{"formula": "MoRh₆Sn", "sg": "P4/mmm", "case": "(001) in-plane biaxial strain of +1%", "xc": "MGGAC", "mean density of states in a window of roughly ±0.2 eV centred on EF [states/eV per atom]": 0.598}
{"formula": "T′-La₂CuO₄", "sg": "I4/mmm", "case": "strained +5.4% in shear between [001] and [110]", "xc": "WC", "mean density of states in a window of roughly ±0.2 eV centred on EF [states/eV per atom]": 0.127, "strain-induced change in total energy [meV atom⁻¹]": 6.162, "shear stress component [GPa]": 2.585}